Computed values

According to r2SCAN, rhombohedral ZrGaMgN3 [No. 160] has a ΔE_f of -1.20 eV atom⁻¹.